{"formula": "D022 tantalum trialuminide", "sg": "I4/mmm, #139", "xc": "DFT-r2SCAN", "average DOS within approximately ±0.2 eV of the Fermi level [states/eV per atom]": 0.149, "ħω_p (directional average) [eV]": 1.904, "bare in-plane plasma frequency ωp,ab [eV]": 1.874, "ħω_p,c [eV]": 1.961, "orientation-averaged ρλ product [10⁻¹⁶ Ω m²]": 56.24, "ab-plane ρ × λ [10⁻¹⁶ Ω m²]": 63.13}
{"formula": "VWMoSi6", "sg": "Fmm2, #42", "xc": "DFT-PBEsol", "average DOS within approximately ±0.2 eV of the Fermi level [states/eV per atom]": 0.331, "VRH shear modulus G [GPa]": 168.7, "isotropic Young's modulus in the Voigt–Reuss–Hill (VRH) scheme [GPa]": 400.0, "Poisson's ratio (Voigt–Reuss–Hill average)": 0.185, "isotropic aggregate VP [km/s]": 7.875, "transverse acoustic velocity vT in polycrystalline form [km/s]": 4.894}